Formula  Case  Method  Remark  Most stable defect charge state with the Fermi energy at the valence-band maximum of Al₀.₂₅Ga₀.₇₅N [e]  q (E_F at Al₀.₂₅Ga₀.₇₅N CBM) [e]
a Ga dangling bond (backed by three N) with added H near the interface of SiO2 on the polar faces of Al0.25Ga0.75N  0.5 Å into the Al0.25Ga0.75N from interface 1, the metal face, (0001), of Al0.25Ga0.75N against SiO2  HSE06  one site in one model; shallow levels aren't counted; a lower structure may be missing; the passivant doesn't stay bonded at the defect; the defect moves or rebonds away from this site  2  0.00
interstitial H near the interface of Si3N4 on the polar faces of Al0.25Ga0.75N  1.7 Å into the amorphous Si3N4 from interface 1, the metal face, (0001), of Al0.25Ga0.75N against Si3N4, bonded to 1 N at charge +1, bonded to 1 Ga at charge -1  TASK  one site in one model; shallow levels aren't counted; the defect moves or rebonds away from this site  1  -1
Ga dangling bond (backed by three N) with Si in place of the Ga near the interface of Al2O3 on Al0.25Ga0.75N(0001)  Ga-face Al₀.₂₅Ga₀.₇₅N(0001)/Al₂O₃, interface no. 1, 0.8 Å on the Al₀.₂₅Ga₀.₇₅N side  HSE06  one site in one model; shallow levels aren't counted; the defect moves or rebonds away from this site; its depth differs with its charge  2  0.00